First-principles data

At the optB88-vdW//rev-vdW-DF2 level, the reaction Ru(tmm)(CO)3(g) + 26/9 O3(g) → Ru(s) + 4 CO2(g) + 3 CO(g) + 7/3 H2(g) + 2/3 H2O(g) (tmm: trimethylenemethane) (remark: this method missed its lab check, putting depositions too far uphill) shows a ΔE$_{el}$ for the reaction of -19.17 eV, a ΔG$_{rxn}$ (200 °C, each gas at 1 bar) of -23.49 eV, a ΔG$_{rxn}$ (300 °C, each gas at 1 bar) of -24.30 eV and a ΔG$_{rxn}$ (400 °C, each gas at 1 bar) of -25.11 eV.
At the HSE level, a La atom occupying an Al lattice site in cubic ordered In$_{0.25}$Al$_{0.75}$P (P-43m) (alloy with ordered site occupancies) (remark: a charge may not be stable) shows a highest thermodynamically stable charge state of 1 e and a lowest charge state that is stable of 0.00 e.
According to rev-vdW-DF2//r²SCAN+rVV10, trisilylamine adsorbed on bare wurtzite ZnO(10-10) (coverage 0.75 per nm², reacted: split into Si3NH7 (on O) and 2 × H (on Zn), 2 Si-H bonds opened) (remark: not checked against measurements; other products may be lower) has a reactive adsorption energy from the gas (negative if exothermic) of -3.22 eV.
At the DD-RSH-CAM level, an Ir atom occupying a Zn lattice site in ZnSe shows a highest thermodynamically stable charge state of 2 e and a lowest charge state that is stable of -1 e.
At the LC-ωPBE-D3(BJ)/SMD//B3LYP-D4 level, aqueous H$_3$PO$_4$ cleavage of the B-N bond of the B(NH$_2$)$_2$-NHB(NH$_2$)$_2$ cluster, a model of boron nitride (1 M etchant, 3 more waters treated explicitly, associative channel) (remark: this method missed its lab check; probably overstates the barrier, as another protonated group would leave first) shows an activation free energy at 25 °C (largest rise from the reactants or any earlier minimum) of 57.7 kJ mol⁻¹ and a log10 of the pseudo-first-order Eyring rate constant per bond in s⁻¹ at 25 °C and 1 mol/L etchant of 2.7.
According to CCSD(T)//ωB97X-D3(BJ), the gas-phase ion-pair formation e⁻ + BCl3(PMe3) → BCl2(PMe3)⁺ + Cl⁻ + e⁻ (remark: not checked against measurements) has a thermochemical reaction threshold ΔE(0 K) of 6.50 eV.
According to RPBE//rev-vdW-DF2, the reaction NiCp(NO)* → Ni(Cp)* + NO* on Al/Ni-terminated NiAl(110) precovered with 3.0 (Cp) per nm² (supercell area of 1.64 nm²) (remark: any barrier to entering the layer is left out) has an E$_{TS}$ relative to the gas-phase reactant of 1.29 eV.
According to r²SCAN, an O atom (bonded to 2 Ga and 1 Zn; 3.57 Å from the defect) at an O vacancy (charge 0; the missing O was bonded to 1 Ga and 2 Zn; nearest metals Zn at 1.4 Å, Ga at 1.7 Å, Zn at 1.9 Å, Ga at 3.1 Å and Ga at 3.4 Å) in amorphous Ga-Zn-O with Ga:Zn = 1:1 (remark: not checked against measurements; a learned potential made the glass; with the core hole its sign may differ) has an initial-state chemical shift of the O 1s binding energy from its mean in the defect-free film of 0.36 eV and a change in the atom's initial-state O 1s binding energy on introducing the defect of -0.07 eV.